DFT results

r²SCAN+U run on Pb5Ti5O14 (P1, triclinic) finished: elastic constant (C44) = 47.0 GPa, elastic constant (C55) = 52.0 GPa, elastic constant (C66) = 35.3 GPa, elastic constant (C14) = 19.3 GPa, elastic constant (C15) = 17.7 GPa, elastic constant (C16) = -28.4 GPa
r²SCAN+rVV10 run on CdZnTeSe (P3m1, trigonal) finished: elastic constant (C11) = 70.2 GPa, elastic constant (C12) = 37.9 GPa, elastic constant (C13) = 34.1 GPa, elastic constant (C33) = 100 GPa, elastic constant (C44) = 15.1 GPa, elastic constant (C14) = -0.8 GPa
DFT-r2SCAN run on Y3Ag4Al2 (C2/m) finished: elastic constant (C11) = 120 GPa, elastic constant (C12) = 63.1 GPa, elastic constant (C13) = 50.8 GPa, elastic constant (C22) = 147 GPa, elastic constant (C23) = 58.0 GPa, elastic constant (C33) = 114 GPa
DFT-r2SCAN run on Y3CP (Cmcm) finished: elastic constant (C44) = 47.1 GPa, elastic constant (C55) = 63.7 GPa, elastic constant (C66) = 74.2 GPa
r²SCAN+U run on NiTeO4 (P21/c, monoclinic) finished: elastic constant (C11) = 249 GPa, elastic constant (C12) = 112 GPa, elastic constant (C13) = 118 GPa, elastic constant (C22) = 203 GPa, elastic constant (C23) = 122 GPa, elastic constant (C33) = 357 GPa
DFT-r2SCAN run on MnIrZn2 (I4/mmm, tetragonal) finished: elastic constant (C11) = 210 GPa, elastic constant (C12) = 148 GPa, elastic constant (C13) = 138 GPa, elastic constant (C33) = 191 GPa, elastic constant (C44) = 103 GPa, elastic constant (C66) = 103 GPa
DFT-r2SCAN run on AgGe2O2(AsO4) (C2/c, monoclinic) finished: elastic constant (C11) = 95.5 GPa, elastic constant (C12) = 53.7 GPa, elastic constant (C13) = 46.3 GPa, elastic constant (C22) = 87.9 GPa, elastic constant (C23) = 56.8 GPa, elastic constant (C33) = 157 GPa
r²SCAN+rVV10 run on Al2Si4O10(O2) (P-1, triclinic) finished: elastic constant (C11) = 210 GPa, elastic constant (C12) = 68.1 GPa, elastic constant (C13) = 1.7 GPa, elastic constant (C22) = 208 GPa, elastic constant (C23) = 4.3 GPa, elastic constant (C33) = 61.4 GPa
r²SCAN+rVV10 run on C12H10Cl3N2Sb (P-1) finished: elastic constant (C44) = 1.6 GPa, elastic constant (C55) = 2.7 GPa, elastic constant (C66) = 33.3 GPa, elastic constant (C14) = 1.4 GPa, elastic constant (C15) = 0.9 GPa, elastic constant (C16) = 35.6 GPa
DFT-r2SCAN run on NiIr3 (C2/m) finished: elastic constant (C11) = 623 GPa, elastic constant (C12) = 150 GPa, elastic constant (C13) = 181 GPa, elastic constant (C22) = 624 GPa, elastic constant (C23) = 212 GPa, elastic constant (C33) = 546 GPa
r²SCAN+U run on Ca2Mn(AsO4)2·2H2O (P21/c) finished: elastic constant (C11) = 140 GPa, elastic constant (C12) = 60.1 GPa, elastic constant (C13) = 61.7 GPa, elastic constant (C22) = 135 GPa, elastic constant (C23) = 33.9 GPa, elastic constant (C33) = 117 GPa
DFT-r2SCAN run on Sc3Rh2 (P4/mmm, tetragonal) finished: elastic constant (C11) = 197 GPa, elastic constant (C12) = 74.0 GPa, elastic constant (C13) = 80.4 GPa, elastic constant (C33) = 128 GPa, elastic constant (C44) = 54.7 GPa, elastic constant (C66) = 42.8 GPa
DFT-r2SCAN run on Ti4MnRh3 (P4/mmm, tetragonal) finished: elastic constant (C11) = 325 GPa, elastic constant (C12) = 118 GPa, elastic constant (C13) = 177 GPa, elastic constant (C33) = 254 GPa, elastic constant (C44) = 63.0 GPa, elastic constant (C66) = 61.6 GPa
DFT-r2SCAN run on Ru3CuAl4 (Pmmm) finished: elastic constant (C44) = 113 GPa, elastic constant (C55) = 128 GPa, elastic constant (C66) = 133 GPa
DFT-r2SCAN run on BaAgW2O8 (P-1) finished: elastic constant (C45) = 3.6 GPa, elastic constant (C46) = -12.7 GPa, elastic constant (C56) = 11.0 GPa
DFT-r2SCAN run on In2SnS4 (Cmcm, orthorhombic) finished: elastic constant (C11) = 124 GPa, elastic constant (C12) = 42.2 GPa, elastic constant (C13) = 46.2 GPa, elastic constant (C22) = 101 GPa, elastic constant (C23) = 47.5 GPa, elastic constant (C33) = 92.4 GPa
r²SCAN+rVV10 run on C15H12N2OS (P-1) finished: elastic constant (C45) = 0.4 GPa, elastic constant (C46) = 0.3 GPa, elastic constant (C56) = 1.8 GPa
DFT-r2SCAN run on Pd4Pt3In (C2/m, monoclinic) finished: elastic constant (C44) = 68.1 GPa, elastic constant (C55) = 51.6 GPa, elastic constant (C66) = 83.7 GPa, elastic constant (C15) = -21.7 GPa, elastic constant (C25) = 1.8 GPa, elastic constant (C35) = 21.4 GPa
DFT-r2SCAN run on Sr2MgCu4Ge3 (P-4m2) finished: elastic constant (C11) = 137 GPa, elastic constant (C12) = 26.5 GPa, elastic constant (C13) = 55.4 GPa, elastic constant (C33) = 109 GPa, elastic constant (C44) = 40.2 GPa, elastic constant (C66) = 32.6 GPa
DFT-r2SCAN run on KAsO3 (P-1, triclinic) finished: elastic constant (C44) = 5.4 GPa, elastic constant (C55) = 7.2 GPa, elastic constant (C66) = 13.1 GPa, elastic constant (C14) = -1.7 GPa, elastic constant (C15) = -1.2 GPa, elastic constant (C16) = -4.7 GPa
DFT-r2SCAN run on Ta4GeC2 (Cmcm) finished: elastic constant (C11) = 396 GPa, elastic constant (C12) = 183 GPa, elastic constant (C13) = 191 GPa, elastic constant (C22) = 327 GPa, elastic constant (C23) = 235 GPa, elastic constant (C33) = 371 GPa
DFT-r2SCAN run on Ti3W(PO4)6 (R3, rhombohedral) finished: elastic constant (C11) = 145 GPa, elastic constant (C12) = 19.6 GPa, elastic constant (C13) = 47.8 GPa, elastic constant (C33) = 69.4 GPa, elastic constant (C44) = 50.1 GPa, elastic constant (C14) = -9.4 GPa
r²SCAN+rVV10 run on C6H10O5 (C2, monoclinic) finished: elastic constant (C11) = 45.2 GPa, elastic constant (C12) = 9.2 GPa, elastic constant (C13) = 2.1 GPa, elastic constant (C22) = 40.2 GPa, elastic constant (C23) = 5.3 GPa, elastic constant (C33) = 36.3 GPa
r²SCAN+U+rVV10 run on CoO2 (C2/m, monoclinic) finished: elastic constant (C11) = 363 GPa, elastic constant (C12) = 116 GPa, elastic constant (C13) = 22.9 GPa, elastic constant (C22) = 292 GPa, elastic constant (C23) = 19.6 GPa, elastic constant (C33) = 49.8 GPa